Task: estimate the r2SCAN+rVV10 result for the reaction [C3H5O]* + MoCl5 → Cl* + [C3H5O]MoCl4 at a full inhibitor layer of acetone (bound by acetone → C3H5O* + ½ H2; 4.7 per nm²) on W (110), bare (1.48 nm² periodic slab model) (remark: not checked against measurements; the top may be a constrained point on the way into the layer).
Answer: transition-state energy (relative to the separated reactants) -0.77 eV

Task: estimate the rev-vdW-DF2//r2SCAN+rVV10 result for the reaction NiCp2 → C10H9Ni* + H* (by C-H scission; NiCp2 = bis(cyclopentadienyl)nickel) at a full inhibitor layer of aniline (bound by aniline → C6H6N* + ½ H2; 5.4 per nm²) on Cu (111), bare (1.48 nm² periodic slab model) (remark: not checked against measurements; a surface atom is drawn up, over an unknown barrier; from a constrained structure, not a true saddle; its electronic state is in doubt).
Answer: transition-state energy (relative to the separated reactants) 2.48 eV, activation barrier (from the adsorbed state) 2.85 eV and shift of the transition-state energy by the inhibitor (inhibited less uninhibited surface, each at its best site) 2.35 eV

Q: What does ωB97M-V//r2SCAN+rVV10 give for the reaction Ru(tmm)(CO)3 → Ru(tmm)(CO)2* + CO (Ru(tmm)(CO)3 = tricarbonyl(trimethylenemethane)ruthenium) on bare amorphous HfO₂ substrate (1.19 nm² periodic slab model) (remark: r2SCAN+rVV10 missed its lab check on barriers; one patch of a glass that a learned potential made)?
A: The transition-state energy (relative to the separated reactants) is 0.15 eV.